Simulation summary

TiNiRh2(111) surface (P4/mmm) / r2SCAN / H2O adsorption energy (r2SCAN) -0.80 eV / NH3 adsorption energy (r2SCAN) -1.03 eV / r²SCAN relative adsorption energy ΔΔE_ads(H2O − NH3) 0.233 eV
ThCu6(011) surface (Pnma) / r2SCAN / H2O adsorption energy (r2SCAN) -0.96 eV / NH3 adsorption energy (r2SCAN) -1.09 eV / r²SCAN relative adsorption energy ΔΔE_ads(H2O − NH3) 0.125 eV
TiTa3Co2 (Fmm2) / r2SCAN / H2O adsorption energy (r2SCAN) -1.12 eV / NH3 adsorption energy (r2SCAN) -1.45 eV / r²SCAN relative adsorption energy ΔΔE_ads(H2O − NH3) 0.337 eV
Y12Ni6Cd(111) surface (Im-3), slab: large / r2SCAN / H2O adsorption energy (r2SCAN) -0.94 eV / NH3 adsorption energy (r2SCAN) -1.04 eV / r²SCAN relative adsorption energy ΔΔE_ads(H2O − NH3) 0.105 eV
ThCuAl2 (Cmcm), (131) surface / r2SCAN / H2O adsorption energy (r2SCAN) -0.90 eV / NH3 adsorption energy (r2SCAN) -1.04 eV / r²SCAN relative adsorption energy ΔΔE_ads(H2O − NH3) 0.148 eV
KRuP(001) surface (P4/nmm) / r2SCAN / H2O adsorption energy (r2SCAN) -0.62 eV / NH3 adsorption energy (r2SCAN) -0.34 eV / r²SCAN relative adsorption energy ΔΔE_ads(H2O − NH3) -0.288 eV